Calculated properties

formula	space group	functional	result	measured
RbSc5Te8	C2/m	r2SCAN+rVV10	ρ 5.03 g/cm^3; E_hull (compound itself excluded from the hull) -6 meV atom⁻¹; atomisation energy per atom 4.46 eV/atom	-
NaAlF₄ (sodium aluminum tetrafluoride)	R3̄m, No. 166	r²SCAN	ρ 2.60 g/cm^3; E_hull (compound itself excluded from the hull) 63 meV atom⁻¹; atomisation energy per atom 4.92 eV/atom	-
NbFe₂	Fd3̄m, No. 227	r²SCAN	ρ 8.29 g/cm^3; atomisation energy per atom 5.27 eV/atom; density of states at the Fermi energy 1.072 per eV per atom	-
LiBaHSe	P4/nmm	r²SCAN	ρ 4.32 g/cm^3; E_hull (compound itself excluded from the hull) 25 meV atom⁻¹; atomisation energy per atom 3.52 eV/atom	-
YScB₄C₂	Immm, No. 71	r²SCAN	ρ 3.87 g/cm^3; atomisation energy per atom 6.51 eV/atom; density of states at the Fermi energy 0.292 per eV per atom	-
TlCdAsTe₃	R3m, No. 160	r²SCAN	ρ 6.53 g/cm^3; E_hull (compound itself excluded from the hull) 66 meV atom⁻¹; atomisation energy per atom 2.36 eV/atom	-
Ti₂AlB₂	P6₃/mmc, No. 194	r2SCAN+rVV10	ρ 4.01 g/cm^3; E_hull (compound itself excluded from the hull) 20 meV atom⁻¹; atomisation energy per atom 6.07 eV/atom; density of states at the Fermi energy 0.31 per eV per atom	-
YPd₂Al₃	P6/mmm, No. 191	r²SCAN	ρ 6.05 g/cm^3; E_hull (compound itself excluded from the hull) -37 meV atom⁻¹; density of states at the Fermi energy 0.38 per eV per atom	-
KPtAs	P2₁3, No. 198	r2SCAN+rVV10	ρ 6.97 g/cm^3; E_hull (compound itself excluded from the hull) -57 meV atom⁻¹; atomisation energy per atom 3.98 eV/atom; density of states at the Fermi energy 0.19 per eV per atom	-
RhPS	P213	r2SCAN+rVV10	ρ 6.11 g/cm^3; E_hull (compound itself excluded from the hull) 16 meV atom⁻¹; atomisation energy per atom 5.02 eV/atom	RhPS (pyrite type): density = 6.14 g/cm³ (298 K, X-ray density)
half-Heusler lithium zinc phosphide	-	r2SCAN+rVV10	ρ 3.73 g/cm^3; E_hull (compound itself excluded from the hull) -132 meV atom⁻¹; atomisation energy per atom 2.93 eV/atom	-
Li2CoF5	C2/m	r2SCAN+U	ρ 3.16 g/cm^3; E_hull (compound itself excluded from the hull) 25 meV atom⁻¹	-
YCo2B2N	I4/mmm	r²SCAN	ρ 6.55 g/cm^3; atomisation energy per atom 5.90 eV/atom; density of states at the Fermi energy 0.209 per eV per atom	-
YScCl₃	C2/m, No. 12	r2SCAN+rVV10	ρ 3.29 g/cm^3; E_hull (compound itself excluded from the hull) -5 meV atom⁻¹; atomisation energy per atom 4.66 eV/atom	-
Pd₂CuH₂	I4/mmm, No. 139	PBEsol	ρ 10.12 g/cm^3; density of states at the Fermi energy 0.19 per eV per atom	-
Ra2MgPdH6	Fm-3m	r²SCAN	ρ 6.79 g/cm^3; E_hull (compound itself excluded from the hull) 126 meV atom⁻¹; atomisation energy per atom 2.68 eV/atom; density of states at the Fermi energy 0.04 per eV per atom	-